With r2SCAN+rVV10 on rev-vdW-DF2 geometries, we obtain for an ordered monolayer of the thiol C4H10S (R-SH → RS* + ½ H2, R = butyl) on clean Cu(111) single-crystal surface (4.55 molecules per nm², 1 per cell) (remark: this kind of calculation missed its lab check; without the metal adatoms that real thiolates bind; such changes were mostly too negative) a change in work function on coating of -1.22 eV.
Calculations on an ordered monolayer of the amine C8H19N (R-NH2 → RNH2*, R = octyl) on bare (1̄11) surface of the monoclinic polymorph of HfO₂ (4.58 molecules per nm², 2 per cell) with BEEF-vdW on rev-vdW-DF2 geometries (remark: this kind of calculation missed its lab check; such changes were mostly too negative) yield a change in work function on coating (the step in the vacuum level, with no band bending) of -2.70 eV.
Calculations on an ordered monolayer of the alkyne C20H38 (R-C≡CH → RCC* + ½ H2, R = octadecyl) on clean Mo(110) single-crystal surface (3.58 molecules per nm², 1 per cell) with BEEF-vdW on rev-vdW-DF2 geometries (remark: this kind of calculation missed its lab check; such changes were mostly too negative) yield a change in work function on coating of -0.74 eV.
Calculations on an ordered monolayer of the thiol C11H25NS (R-SH → RS* + H*, R = 11-aminoundecyl, H* on a surface anion) on clean α-Al₂O₃(0001) surface (3.41 molecules per nm², 2 per cell) with r2SCAN+rVV10 on rev-vdW-DF2 geometries (remark: this kind of calculation missed its lab check; such changes were mostly too negative) yield a change in work function on coating (the step in the vacuum level, with no band bending) of 1.44 eV.